r2SCAN+rVV10 gives a Pt dopant on a Sb site (PtSb) in Bi1 Sb1 Te3 (P2/m, monoclinic) (atomically ordered alloy) a Bader charge of the Pt atom (defect charge +1) of -0.28 e and a Bader charge of the Pt atom (defect charge -1) of -0.34 e.